Q³ α-cristobalite SiO₂(101) surface (4.9 SiOH nm⁻²), band of the umbrella of SiH3 bonded to O (mixed with the Si-O stretch of O bonded to Hf and Si; one mode per cell) at the reacting site after the step Hf-O-H* + SiH3(NiPr2) → Hf-O-SiH3* + HNiPr2 (earlier: HfCl4 binds at O-H and loses Cl as HCl, then H2O replaces the grafted group's Cl with OH, releasing HCl (three times)), 1.6 nm² supercell / DFT (PBEsol) (remark: not checked against measurements; the product may have lower forms; rough, from few k-points) / infrared intensity (per cell, summed over both in-plane directions): 170 km/mol